First-principles data

1. clean Si(001)-2×1, reaction C2H4(g) → C2H4* (addition to dangling bonds; one C atom bonds to each site) at the two atoms of one dimer (bare Ge and bare Ge), 2.36 nm² cell: rev-vdW-DF2//r²SCAN+rVV10 (remark: r2SCAN+rVV10 missed its lab check on barriers) activation barrier (from the adsorbed state) 0.31 eV, transition-state energy (relative to the separated reactants) -0.39 eV, reverse barrier 0.73 eV
2. amorphous Al2O3 with 7.2 OH per nm², reaction O-H* + Si(nBu)(OH)3 → O-Si(nBu)(OH)2* + H2O (Si(nBu)(OH)3 = butyltrihydroxysilane), 1.11 nm² cell: optB88-vdW//r²SCAN+rVV10 (remark: r2SCAN+rVV10 missed its lab check on barriers; a lower path may exist; one patch of a glass that a learned potential made; the saddle covers only part of the step; the slab has a lower form) activation barrier (from the adsorbed state) 1.27 eV, transition-state energy (relative to the separated reactants) -0.84 eV
3. otherwise H-covered Si(110), reaction InCl3(g) → InCl2* + Cl* (dissociative adsorption) at two bonded surface atoms (bare Si and bare Si), 1.25 nm² cell: r²SCAN+rVV10 (remark: this method missed its lab check on barriers; no saddle was found) activation barrier (from the start of the path) 0.00 eV
4. amorphous TiO2 surface with an OH density of 4.1 nm⁻², reaction OH* + aniline → NHPh* + H2O, surface cell area 1.46 nm²: optB88-vdW//r²SCAN+rVV10 (remark: r2SCAN+rVV10 missed its lab check on barriers; one patch of a glass that a learned potential made) activation barrier (from the adsorbed state) 1.11 eV, transition-state energy (relative to the separated reactants) -0.25 eV
5. Cu(111) (clean surface), reaction HfCp2Me2 → Hf(C5H5)Me2* + C5H5* (HfCp2Me2 = bis(cyclopentadienyl)dimethylhafnium), surface cell area 0.88 nm²: r²SCAN+rVV10 (remark: this method missed its lab check on barriers; crowded by its periodic images) activation barrier (from the adsorbed state) 1.16 eV, transition-state energy (relative to the separated reactants) 0.23 eV
6. amorphous Si44N62H26 (a model of SiN:H at 20 at.% H concentration), reaction Si-N + CH3OH → Si-OCH3 + H-N of one molecule with one Si-N bond, at one 1.79 Å bond picked for a low transition state, with the attacked Si bonded to 1 H and 3 N, and the leaving N to 1 H and 2 Si at angles of 119° and 126° to the bond: PBE0-D3(BJ) on r²SCAN+rVV10 geometries (remark: barely checked against measurements; the glass is a bond-switching model; probably about 0.2 eV too low, to judge by coupled cluster on molecules) activation barrier (from the molecule's lowest state beside the bond) 0.41 eV
7. amorphous SiO2 surface with an OH density of 4.1 nm⁻², etch step (*O)SiF3 + HF(g) → *OH + SiF4(g) (HF breaking the last Si-O back bond; once the site has reacted with 2 HF), initial bond lengths at one Si site: Si–F 1.57, 1.57, 1.57 Å, Si–O 1.59 Å, cell area 1.45 nm²: ωB97M-V//r²SCAN+rVV10 (remark: r2SCAN+rVV10 missed its lab check on barriers; one patch of a glass that a learned potential made; one site of one small amorphous model; the surface is metastable, as it has a lower form) activation barrier (from the adsorbed state) 1.43 eV, transition-state energy (relative to the separated reactants) 0.72 eV, reverse barrier (from the adsorbed products) 1.03 eV
8. NH2/NH-terminated β-Si3N4(0001) (6.0 and 6.0 nm⁻², respectively), reaction N-H* + SiH2I2 → N-SiHI2* + H2 (first ligand exchange), cell area 1.50 nm²: HSE06-D3(BJ)//r²SCAN+rVV10 with a CCSD(T) cluster correction (remark: r2SCAN+rVV10 missed its lab check on barriers) activation barrier (from the adsorbed state) 1.63 eV, transition-state energy (relative to the separated reactants) 0.87 eV, reverse barrier (from the adsorbed products) 2.18 eV, overall barrier (largest rise from any state to a later one, desorption included) 1.63 eV